Calculated properties

* OH-terminated m-HfO₂(1̄11) (terminal OH: 2.3 nm⁻², bridging OH: 2.3 nm⁻²), surface Hf atom (bonded to 6 O, and to O of the adsorbate; 1.9 Å below the adsorbate-free surface's top heavy atom) beside the adsorbed product of the step O-Ta(NMe2)4* + H2O → O-Ta(NMe2)3(OH)* + HNMe2 (earlier: Ta(NMe2)5 binds at O-H and loses NMe2 as HNMe2), adsorbate coverage of 0.76 per nm²: HSE06 ΔSCF on r2SCAN+rVV10 geometries (remark: its lab check passed, but had no case like this; its calibration, in a metal, may not carry over; the product may have lower forms; less sure for a transition metal in a compound) Hf 4f7/2 core ionization energy (relative to the vacuum level of the surface with no adsorbate, calibrated using one experimental peak) 21.31 eV
* adsorbate-free Ru (0001) facet, Hf atom (bonded to 4 O, and to Ru of the surface) of intact adsorbed Hf(OEt)4, adsorbate coverage of 0.63 per nm²: PBEsol ΔSCF on r2SCAN+rVV10 geometries (remark: its lab check passed, but had no case like this; its calibration, in a metal, may not carry over; less sure for a transition metal in a compound) binding energy of the Hf 4f7/2 photoemission line (zero at the Fermi level, calibrated using one measured line) 15.01 eV
* amorphous SiO₂ surface at a coverage of 4.1 F atoms per nm², Hf atom (bonded to 3 N and 5 C, and to O of the surface) of intact adsorbed HfCp(NMe2)3, adsorbate coverage of 0.69 per nm²: PBEsol ΔSCF on r2SCAN+rVV10 geometries (remark: its lab check passed, but had no case like this; one small patch, and a learned potential made the glass; the surface is metastable, as it has a lower form; its calibration, in a metal, may not carry over; less sure for a transition metal in a compound) Hf 4f7/2 core ionization energy (relative to the vacuum level of the surface with no adsorbate, calibrated using one experimental peak) 21.32 eV